AlMe2Cl adsorbed on bare cubic TaN(100), distorted, molecularly adsorbed at 0.65 per nm² by r2SCAN+rVV10 (remark: the thin slab distorts; the surface is metastable, as it has a lower form) => shortest bond from adsorbate C to surface Ta 2.61 Å, shortest bond from adsorbate Cl to surface Ta 2.60 Å, shortest bond from adsorbate Al to surface N 1.86 Å, largest change in Al-Cl bond length on adsorption 0.155 Å, largest change in Al-C bond length on adsorption 0.072 Å